DFT results

r2SCAN on r2SCAN+rVV10 geometries gives a C atom (in C5H5Co; bonded to H, 2 C and Co; one of 5 alike) of the adsorbed product of the step O-H* + CoCp2 → O-Co(C5H5)* + CpH on hydroxylated monoclinic HfO2(-111), with 2.3 terminal OH and 2.3 bridging OH per nm² (coverage 0.76 per nm²) (remark: the product may have lower forms; less sure, as electrons probably drifted into a level that the hole pulls down) a Bader atomic charge q(C) in the core-hole final state, hole charge counted of -1.28 e and an adsorbate Bader electron gain in the core-hole state (overstates charge transfer) of 0.28.

r2SCAN on r2SCAN+rVV10 geometries gives a surface C atom (bonded to 3 Si, and to O of the adsorbate; level with the adsorbate-free surface's top heavy atom) beside reacted O2 (turned into HO2 (with H from the slab, on C)) on H-terminated 4H-SiC(000-1) (one H per surface C) (θ = 1.02 nm⁻²) (remark: other products may be lower) a ground-state q_Bader(C) of -1.46 e and a Bader atomic charge q(C) in the core-hole final state, hole charge counted of -1.42 e.

r2SCAN on r2SCAN+rVV10 geometries predicts that a C atom (bonded to 3 H and O) of intact adsorbed MeOH on α-quartz SiO2(0001) with 9.7 F per nm² (θ = 0.70 nm⁻²) has a ground-state q_Bader(C) of 0.46 e, a Bader atomic charge q(C) in the core-hole final state, hole charge counted of -0.60 e and an adsorbate Bader electron gain in the core-hole state (overstates charge transfer) of 0.08.

r2SCAN on r2SCAN+rVV10 geometries predicts that a C atom (in C4H12NSi; bonded to 3 H and C; one of 2 alike) of the adsorbed product of the step SiH2(NEt2)2 → SiH2(NEt2)* + NEt2* on clean (10-10) surface of wurtzite ZnO (θ = 0.75 nm⁻²) (remark: the product may have lower forms) has a ground-state q_Bader(C) of 0.00 e, a Bader atomic charge q(C) in the core-hole final state, hole charge counted of -1.13 e, an adsorbate Bader electron gain in the core-hole state (overstates charge transfer) of 0.12 and a range of initial-state C 1s core-level shifts among like atoms (max − min) of 0.31 eV.